First-principles data

formula	method	result
cubic InP(100) with a tetragonal Ba3TiS5(001) overlayer	r2SCAN+rVV10	shortest interfacial contact distance 2.54 Å
hexagonal ScAl3C3(0001) with an orthorhombic Ag3Sn(100) overlayer	r2SCAN+rVV10	shortest interfacial contact distance 2.23 Å; potential step due to the interface dipole 2.34 eV
cubic SrTiO3(100) with a cubic Fe(100) overlayer	r2SCAN+rVV10	shortest interfacial contact distance 1.94 Å; potential step due to the interface dipole -0.613 eV
monoclinic LaVO4(011) with a hexagonal NbN(10-10) overlayer	r2SCAN+rVV10	shortest interfacial contact distance 2.18 Å; potential step due to the interface dipole 0.466 eV
trigonal Ge2As2Te5(0001) with a hexagonal NdGa2(0001) overlayer	r2SCAN+rVV10	shortest interfacial contact distance 3.20 Å; potential step due to the interface dipole -0.671 eV
tetragonal MgAs4(100) with a tetragonal Ti2N(210) overlayer	r2SCAN+rVV10	shortest interfacial contact distance 2.44 Å; potential step due to the interface dipole -0.0973 eV
cubic PbTiO3(100) with a cubic NdSe(100) overlayer	r2SCAN+rVV10	shortest interfacial contact distance 2.32 Å; potential step due to the interface dipole -1.15 eV
tetragonal XeIF7(001) with a rock-salt HoS(100) overlayer	r2SCAN+rVV10	shortest interfacial contact distance 2.10 Å; potential step due to the interface dipole -3.96 eV
rhombohedral Sb2Te3(0001) with a cubic RuAl(110) overlayer	r2SCAN+rVV10	shortest interfacial contact distance 2.61 Å; potential step due to the interface dipole 0.315 eV
cubic BAs(110) with a cubic V3Sn(110) overlayer	r2SCAN+rVV10	shortest interfacial contact distance 2.08 Å; potential step due to the interface dipole -1.34 eV
cubic PoO2(111) with a tetragonal Sn(100) overlayer	r2SCAN+rVV10	shortest interfacial contact distance 2.11 Å; potential step due to the interface dipole 0.302 eV
ferroelectric orthorhombic ZrO2(110) with a rock-salt InTe(100) overlayer, lattice match 3	r2SCAN+rVV10	shortest interfacial contact distance 2.17 Å; potential step due to the interface dipole 1.12 eV